DFT results

With r2SCAN+U, we obtain for CrVO4-type TiPO4 (space group Cmcm) a magnetic moment per atom of 0.00 μB per atom.
With the Boltzmann equation for a metal (r2SCAN, scaled by Ziman's formula, with PBEsol's spin-orbit correction), we obtain for In2AuNa (space group #63) a phonon-limited resistivity at 77 K from the Ziman formula (r2SCAN, including any spin-orbit correction) of 4.17 μΩ·cm.
Calculations on the (21-34) surface of Sc6SbO12 (space group R-3) with r²SCAN yield a surface formation energy of 1.04 J m-2.
With r²SCAN, we obtain for Al2Zn (space group #164) an enthalpy of formation of 0.02 eV per atom.
With r2SCAN+U with independent particles and HSE06's gap, at 589 nm, we obtain for tetragonal Cr2CuO4 (space group #141) (gap: HSE06, wavelength: 589, thickness: 30) an index of refraction at λ = 589 nm (if hν is below the direct bandgap) of 2.79 and a refractive-index anisotropy Δn at 589 nm (when below the direct energy gap) of 0.253.
With r2SCAN, at 300 K with vibrations, we obtain for C15 Al2Y a r2SCAN volume at room temperature including vibrational effects of 20.43 Å³/atom.
Calculations on NbTiBiO6 (space group #33) with G0W0 with spin-orbit coupling yield a calculated bandgap of 3.74 eV.
With HSE06, we obtain for Sr3GeBr2 (space group #71) an enthalpy of formation of -1.46 eV per atom.